With HSE06 ΔSCF on r2SCAN+rVV10 geometries, we obtain for a C atom (in a molecule with no bond to the surface; bonded to 3 H and C; one of 4 alike) of intact adsorbed Hf(NEtMe)4 on α-Al2O3 (0001) (hydroxylated, bridging OH: 15.3 nm⁻²) (adsorbed at an areal density of 0.73/nm²) (remark: not checked against measurements) a core-level C 1s binding-energy shift (relative to C bonded to 3 H and C in gaseous Hf(NEtMe)4) of -0.39 eV. Calculations on a C atom (bonded to 2 H, N and C) of intact adsorbed HNEtMe on bare Cu(111) (coverage 1.14 per nm²) with RPBE ΔSCF on r2SCAN+rVV10 geometries (remark: not checked against measurements; the hole is probably overscreened in this small cell) yield a core-level C 1s binding-energy shift (relative to C bonded to 2 H, N and C in gaseous HNEtMe, after adding the adsorbate-free surface's work function) of -0.70 eV. With PBEsol ΔSCF on r2SCAN+rVV10 geometries, we obtain for a C atom (in C11H19O2; bonded to H and 2 C) of reacted 2,2,6,6-tetramethyl-3,5-heptanedione (enol) (split into C11H19O2 (on Zr) and H (on O)) on hydroxylated monoclinic ZrO2(-111), with 4.5 bridging OH per nm² (coverage 0.56 per nm²) (remark: not checked against measurements; other products may be lower) a core-level C 1s binding-energy shift (relative to C bonded to H and 2 C in gaseous Hthd) of -0.83 eV. Calculations on a C atom (in C2H5; bonded to 3 H and C) of reacted GaEt3 (split into C4H10Ga (on O) and C2H5CuO (with CuO from the slab, with no bond to the surface)) on bare Cu2O (111) substrate (adsorbed at an areal density of 0.81/nm²) with PBEsol ΔSCF on r2SCAN+rVV10 geometries (remark: not checked against measurements; another termination may be more stable; the surface is metastable, as it has a lower form; includes a rearrangement of the slab; other products may be lower) yield a core-level C 1s binding-energy shift (relative to C bonded to 3 H and C in gaseous GaEt3) of -0.78 eV. With HSE06 ΔSCF on r2SCAN+rVV10 geometries, we obtain for a C atom (in C8H11O2Si; bonded to H and 2 C; one of 5 alike) of the adsorbed product of the step O-H* + SiPh(OMe)3 → O-SiPh(OMe)2* + MeOH on amorphous SiO2 with 4.1 OH per nm² (coverage 0.69 per nm²) (remark: not checked against measurements; one small patch, and a learned potential made the glass; the surface is metastable, as it has a lower form; the product may have lower forms) a core-level C 1s binding-energy shift (relative to C bonded to H and 2 C in gaseous SiPh(OMe)3, a mean over 2 such atoms) of -0.32 eV. With r2SCAN ΔSCF on r2SCAN+rVV10 geometries, we obtain for a C atom (in C2H5; bonded to 2 H and C, and to Al of the surface; one of 2 alike) of the adsorbed product of the step ZnEt* → Zn* + Et* (earlier: ZnEt2 dissociates at its bond to Et) on clean Al(111) surface (adsorbed at an areal density of 0.91/nm²) (remark: not checked against measurements; the product may have lower forms) a core-level C 1s binding-energy shift (relative to C bonded to 3 H and C in gaseous ZnEt2, after adding the adsorbate-free surface's work function) of -3.07 eV, an initial-state part of the C 1s shift (relative to C bonded to 3 H and C in gaseous ZnEt2, after adding the adsorbate-free surface's work function) of -0.14 eV and a final-state (screening) part of the C 1s shift (relative to C bonded to 3 H and C in gaseous ZnEt2, after adding the adsorbate-free surface's work function) of -2.93 eV. Calculations on a C atom (bonded to 3 H and Si, and to Si of the surface) of intact adsorbed SiMe4 on bare β-Si3N4(0001) (coverage 0.67 per nm²) with HSE06 ΔSCF on r2SCAN+rVV10 geometries (remark: not checked against measurements; the surface is metastable, as it has a lower form; at best metastable, as a reacted form is lower) yield a core-level C 1s binding-energy shift (relative to C bonded to 3 H and Si in gaseous SiMe4) of 0.61 eV. Calculations on a C atom (in C6H16NSi; bonded to H, 2 C and N; one of 2 alike) of reacted SiH3(NiPr2) (split into C6H16NSi (on Al and N) and H (on Al)) on bare AlN (10-10) substrate (adsorbed at an areal density of 1.08/nm²) with r2SCAN ΔSCF on r2SCAN+rVV10 geometries (remark: not checked against measurements; other products may be lower) yield a core-level C 1s binding-energy shift (relative to C bonded to H, N and 2 C in gaseous SiH3(NiPr2)) of 0.27 eV, an initial-state part of the C 1s shift (relative to C bonded to H, N and 2 C in gaseous SiH3(NiPr2)) of 1.52 eV and a final-state (screening) part of the C 1s shift (relative to C bonded to H, N and 2 C in gaseous SiH3(NiPr2)) of -1.25 eV. With PBEsol ΔSCF on r2SCAN+rVV10 geometries, we obtain for a C atom (in C5H7O2; bonded to H and 2 C) of reacted acetylacetone (enol) (split into C5H7O2 (on Hf) and H (on O)) on hydroxylated m-HfO2(-111) with 2.3 terminal OH, 2.3 bridging OH and 2.3 H2O per nm² (adsorbed at an areal density of 0.76/nm²) (remark: not checked against measurements; other products may be lower) a core-level C 1s binding-energy shift (relative to C bonded to H and 2 C in gaseous Hacac) of -1.15 eV. Calculations on a C atom (bonded to H, 2 C and Ru; C-C 1.44 to 1.48 Å, C-Ru 2.14 Å; one of 2 alike) of intact adsorbed Ru(EtCp)2 on clean Pd(111) surface (adsorbed at an areal density of 0.95/nm²) with r2SCAN ΔSCF on r2SCAN+rVV10 geometries (remark: not checked against measurements; partly dissociated, with a bond stretched by over 18%) yield a core-level C 1s binding-energy shift (relative to C bonded to H, 2 C and Ru in gaseous Ru(EtCp)2, a mean over 2 such atoms, after adding the adsorbate-free surface's work function) of -0.62 eV, an initial-state part of the C 1s shift (relative to C bonded to H, 2 C and Ru in gaseous Ru(EtCp)2, a mean over 2 such atoms, after adding the adsorbate-free surface's work function) of 1.65 eV and a final-state (screening) part of the C 1s shift (relative to C bonded to H, 2 C and Ru in gaseous Ru(EtCp)2, a mean over 2 such atoms, after adding the adsorbate-free surface's work function) of -2.27 eV. With HSE06 ΔSCF on r2SCAN+rVV10 geometries, we obtain for a C atom (bonded to 2 H, N and C; one of 4 alike) of intact adsorbed SiH2(NEt2)2 on pristine p(2×2)-reconstructed Si(100) with buckled dimers (adsorbed at an areal density of 0.42/nm²) (remark: not checked against measurements; partly dissociated, with a bond stretched by over 18%; at best metastable, as a reacted form is lower) a core-level C 1s binding-energy shift (relative to C bonded to 2 H, N and C in gaseous SiH2(NEt2)2) of -0.60 eV. Calculations on a C atom (bonded to H and 2 C, and to Si of the surface) of adsorbed MgCp2 (with a ligand detached from its metal) on clean (010) face of orthorhombic NiSi (Pnma, shortest axis b) (adsorbed at an areal density of 0.89/nm²) with PBEsol ΔSCF on r2SCAN+rVV10 geometries (remark: not checked against measurements; the thin slab distorts; the surface is metastable, as it has a lower form; partly dissociated, with a bond stretched by over 18%; at best metastable, as a reacted form is lower) yield a core-level C 1s binding-energy shift (relative to C bonded to H, 2 C and Mg in gaseous MgCp2, after adding the adsorbate-free surface's work function) of -0.90 eV. With r2SCAN ΔSCF on r2SCAN+rVV10 geometries, we obtain for a C atom (in C6H18N3Ti; bonded to 3 H and N; C-N 1.44 Å) of the adsorbed product of the step Ti(NMe2)4 → Ti(NMe2)3* + NMe2* on clean Ru(0001) surface (adsorbed at an areal density of 0.99/nm²) (remark: not checked against measurements; the product may have lower forms; the hole is probably overscreened in this small cell) a core-level C 1s binding-energy shift (relative to C bonded to 3 H and N in gaseous Ti(NMe2)4, a mean over 8 such atoms, after adding the adsorbate-free surface's work function) of -0.22 eV and a final-state (screening) part of the C 1s shift (relative to C bonded to 3 H and N in gaseous Ti(NMe2)4, a mean over 8 such atoms, after adding the adsorbate-free surface's work function) of -1.77 eV. Calculations on a C atom (bonded to 3 H and N; one of 8 alike) of intact adsorbed Zr(NMe2)4 on bare a-InGaZnO4 (adsorbed at an areal density of 0.86/nm²) with HSE06 ΔSCF on r2SCAN+rVV10 geometries (remark: not checked against measurements; one small patch, and a learned potential made the glass; partly dissociated, with a bond stretched by over 18%) yield a core-level C 1s binding-energy shift (relative to C bonded to 3 H and N in gaseous Zr(NMe2)4, a mean over 8 such atoms) of 0.44 eV. With r2SCAN ΔSCF on r2SCAN+rVV10 geometries, we obtain for a C atom (in C5H7O2; bonded to 3 H and C; one of 2 alike) of reacted acetylacetone (enol) (split into C5H7O2 (on C and Si) and H (on C)) on bare 4H-SiC(11-20) (coverage 0.93 per nm²) (remark: not checked against measurements; other products may be lower) a core-level C 1s binding-energy shift (relative to C bonded to 3 H and C in gaseous Hacac, a mean over 2 such atoms) of -1.11 eV, an initial-state part of the C 1s shift (relative to C bonded to 3 H and C in gaseous Hacac, a mean over 2 such atoms) of 0.25 eV and a final-state (screening) part of the C 1s shift (relative to C bonded to 3 H and C in gaseous Hacac, a mean over 2 such atoms) of -1.36 eV. With PBEsol ΔSCF on r2SCAN+rVV10 geometries, we obtain for a C atom (bonded to H and 2 C; one of 4 alike) of intact adsorbed benzotriazole on Mo(110)-(2×1)-O (θ = 1/2, 3-fold hollow sites) (adsorbed at an areal density of 0.89/nm²) (remark: not checked against measurements) a core-level C 1s binding-energy shift (relative to C bonded to H and 2 C in gaseous benzotriazole, a mean over 4 such atoms, after adding the adsorbate-free surface's work function) of -1.23 eV. With r2SCAN ΔSCF on r2SCAN+rVV10 geometries, we obtain for a C atom (bonded to H, 2 C and Ir; C-C 1.45 to 1.53 Å, C-Ir 2.17 Å) of intact adsorbed (1,3-cyclohexadiene)(methylcyclopentadienyl)iridium on (2×2)-O_fcc/Ir(111) at θ_O = 0.25 (adsorbed at an areal density of 0.98/nm²) (remark: not checked against measurements; partly dissociated, with a bond stretched by over 18%; a bond of the surface opens) a core-level C 1s binding-energy shift (relative to C bonded to H, 2 C and Ir in gaseous Ir(MeCp)(chd), 1.44, 1.44 and 2.18 Å from its heavy neighbours, after adding the adsorbate-free surface's work function) of -0.83 eV, an initial-state part of the C 1s shift (relative to C bonded to H, 2 C and Ir in gaseous Ir(MeCp)(chd), 1.44, 1.44 and 2.18 Å from its heavy neighbours, after adding the adsorbate-free surface's work function) of 1.47 eV and a final-state (screening) part of the C 1s shift (relative to C bonded to H, 2 C and Ir in gaseous Ir(MeCp)(chd), 1.44, 1.44 and 2.18 Å from its heavy neighbours, after adding the adsorbate-free surface's work function) of -2.30 eV. With RPBE ΔSCF on r2SCAN+rVV10 geometries, we obtain for a C atom (bonded to H and 2 C, and to Rh of the surface; one of 3 alike) of intact adsorbed Ru(EtCp)2 on clean Rh(111) surface (adsorbed at an areal density of 1.01/nm²) (remark: not checked against measurements; partly dissociated, with a bond stretched by over 18%) a core-level C 1s binding-energy shift (relative to C bonded to H, 2 C and Ru in gaseous Ru(EtCp)2, a mean over 3 such atoms, after adding the adsorbate-free surface's work function) of -0.60 eV. With r2SCAN ΔSCF on r2SCAN+rVV10 geometries, we obtain for a C atom (bonded to 2 H and 2 C; one of 2 alike) of intact adsorbed (benzene)(1,3-cyclohexadiene)ruthenium on bare RuAl(110) (coverage 1.00 per nm²) (remark: not checked against measurements; partly dissociated, with a bond stretched by over 18%; at best metastable, as a reacted form is lower) a core-level C 1s binding-energy shift (relative to C bonded to 2 H and 2 C in gaseous Ru(C6H6)(chd), after adding the adsorbate-free surface's work function) of -0.57 eV, an initial-state part of the C 1s shift (relative to C bonded to 2 H and 2 C in gaseous Ru(C6H6)(chd), after adding the adsorbate-free surface's work function) of 1.45 eV and a final-state (screening) part of the C 1s shift (relative to C bonded to 2 H and 2 C in gaseous Ru(C6H6)(chd), after adding the adsorbate-free surface's work function) of -2.02 eV. Calculations on a C atom (bonded to O and S) of gaseous carbonyl sulfide (COS) (isolated molecule) with all-electron r2SCAN ΔSCF on r2SCAN+rVV10 geometries yield a core-level C 1s binding-energy shift (relative to C bonded to 4 H in gaseous CH4) of 4.54 eV. Calculations on a substitutional Al dopant next to a substitutional Si dopant in carbon in Fd-3m (charge +1, atom: C with 3 C at 1.52 to 1.54 Å and 1 Si at 1.79 Å, 1.8 Å from the defect) with PBEsol ΔSCF on r2SCAN geometries (remark: such values missed their lab check; one k-point can split like atoms by about 0.3 eV) yield a core-level C 1s binding-energy shift (relative to the perfect crystal) of -0.62 eV. With r2SCAN ΔSCF on r2SCAN+rVV10 geometries, we obtain for a C atom (bonded to 3 H and O) of intact adsorbed MeOH on chlorinated rutile TiO2(110), with 2.6 terminal Cl and 2.6 bridging Cl per nm² (coverage 0.87 per nm²) (remark: not checked against measurements) a core-level C 1s binding-energy shift (relative to C bonded to 3 H and O in gaseous MeOH) of 0.11 eV, an initial-state part of the C 1s shift (relative to C bonded to 3 H and O in gaseous MeOH) of 1.84 eV and a final-state (screening) part of the C 1s shift (relative to C bonded to 3 H and O in gaseous MeOH) of -1.73 eV. Calculations on a C atom (bonded to H and 2 C, and to Ni of the surface; one of 4 alike) of intact adsorbed CpH on bare NiAl (110) substrate (adsorbed at an areal density of 1.08/nm²) with r2SCAN ΔSCF on r2SCAN+rVV10 geometries (remark: not checked against measurements) yield a core-level C 1s binding-energy shift (relative to C bonded to H and 2 C in gaseous CpH, a mean over 4 such atoms, after adding the adsorbate-free surface's work function) of -1.13 eV, an initial-state part of the C 1s shift (relative to C bonded to H and 2 C in gaseous CpH, a mean over 4 such atoms, after adding the adsorbate-free surface's work function) of 1.99 eV and a final-state (screening) part of the C 1s shift (relative to C bonded to H and 2 C in gaseous CpH, a mean over 4 such atoms, after adding the adsorbate-free surface's work function) of -3.12 eV. Calculations on a C atom (bonded to 4 Si at 1.88 to 1.98 Å; 2.3 Å from the defect's centre; 1.2 Å into the 4H-SiC from the interface at the Si face (0001) of 4H-SiC) at interstitial H (charge -1; 2.5 Å into the 4H-SiC from the interface at the Si face (0001) of 4H-SiC) in a stack of nitrided SiO2 on the polar faces of 4H-SiC with r2SCAN ΔSCF on HSE06 geometries (remark: atoms' shifts narrowly missed their lab check; one small model of the interface) yield a core-level C 1s binding-energy shift (relative to the mean line inside the 4H-SiC without the defect) of -0.36 eV.